Simulation summary

formula, space group, method, E_coh (DMC) [eV/atom], experiment
Mg4Te3Se, Pmn21, diffusion Monte Carlo on cohesion (with LDA's fixed nodes), 3.216, -
MgAl2SiN4, Pmn21, diffusion Monte Carlo on cohesion (with LDA's fixed nodes), 5.60, -
Li2 Se4 Si1 Sr1, #121, diffusion Monte Carlo on cohesion (with LDA's fixed nodes), 3.88, -
S6 Sb3 Y1, #11, diffusion Monte Carlo on cohesion (with LDA's fixed nodes), 3.734, -
O9 Sc4 Sr3, #146, diffusion Monte Carlo on cohesion (with LDA's fixed nodes), 6.37, -
Ca1 O4 P1 Rb1, #11, diffusion Monte Carlo on cohesion (with LDA's fixed nodes), 5.34, -
Mg2ZnN2, I4/mmm, diffusion Monte Carlo on cohesion (with LDA's fixed nodes), 3.29, -
hexaboron monoxide, #166, diffusion Monte Carlo on cohesion (with LDA's fixed nodes), 6.32, -
brizziite (sodium metaantimonate), -, diffusion Monte Carlo on cohesion (with LDA's fixed nodes), 4.31, -
As2 Ca1 O6, #162, diffusion Monte Carlo on cohesion (with LDA's fixed nodes), 4.74, -
Na2ZrBr6, R-3, diffusion Monte Carlo on cohesion (with LDA's fixed nodes), 3.587, -
Cs3 F6 Y1, #139, diffusion Monte Carlo on cohesion (with LDA's fixed nodes), 4.708, -
KYTe2, R-3m, diffusion Monte Carlo on cohesion (with LDA's fixed nodes), 4.28, -
barium tritelluride, #113, diffusion Monte Carlo on cohesion (with LDA's fixed nodes), 3.42, -
As1 Br5 Ca4, #65, diffusion Monte Carlo on cohesion (with LDA's fixed nodes), 3.84, -
ScI2Br, C2/m, diffusion Monte Carlo on cohesion (with LDA's fixed nodes), 3.55, -
Al3 Na1 O11 Si3, #14, diffusion Monte Carlo on cohesion (with LDA's fixed nodes), 6.25, -
arsenious oxide, #4, diffusion Monte Carlo on cohesion (with LDA's fixed nodes), 4.13, As2O3 (phase not stated): cohesive energy 4.16 eV per atom (heats of formation)
Ba2HOI, Cmme, diffusion Monte Carlo on cohesion (with LDA's fixed nodes), 4.12, -
As1 Ba1 O1 Sb1 Sr3, #107, diffusion Monte Carlo on cohesion (with LDA's fixed nodes), 3.97, -
disodium peroxide, #189, diffusion Monte Carlo on cohesion (with LDA's fixed nodes), 3.11, -
Ba2 I2 O1, #72, diffusion Monte Carlo on cohesion (with LDA's fixed nodes), 4.36, -
rhombohedral C3S, #160, diffusion Monte Carlo on cohesion (with LDA's fixed nodes), 5.94, -
RbCaF3, Pm-3m, diffusion Monte Carlo on cohesion (with LDA's fixed nodes), 4.78, -